La4SiBiSe2 (P2/m) by r²SCAN+rVV10 → intensity reflection coefficient at 450 nm 34 %, intensity reflection coefficient at 550 nm 31 %, intensity reflection coefficient at 633 nm 30 %, intensity reflection coefficient at 650 nm 30 %
BCo2RuZr (P4/mmm) by r2SCAN → Co NQCC (absolute value) 44.0 MHz, frequency of the uppermost Co NQR line 9.41 MHz, electric field gradient (EFG) Vzz at ruthenium nuclei -8.97 ×10²¹ V/m², asymmetry parameter of the electric field gradient at Ru 0.00, Ru NQCC (absolute value) 99.8 MHz, frequency of the uppermost Ru NQR line 29.9 MHz